Simulation summary

formula, space group, theory, average distance from the Hf site to its 14 nearest neighbors [Å]
Hf10PdPt, C2/m, r2SCAN meta-GGA, 3.213